Simulation summary

GaAlPSb (space group Pmm2)
functional: r²SCAN
minimum optical phonon frequency ω$_{min}$ at the Γ point (imaginary modes negative): 84.60 cm⁻¹
direction-averaged lattice contribution to the thermal conductivity at 300 K: 31.26 W m-1 K-1
average lattice thermal conductivity of the isotopically pure crystal at 300 K: 32.20 W m-1 K-1